Simulation summary

We ran r2SCAN on Ga solute at the (10-12)[1-210] symmetrical tilt grain boundary in hcp Ru (most stable site, one solute atom per 0.69 nm²) and found that its d_min(Ga-Ru) at the Ga solute is 2.55 angstrom, its atoms-in-molecules (AIM) charge of the Ga solute atom is 0.42 e and its site volume of the Ga solute from Voronoi tessellation is 13.1 Å³.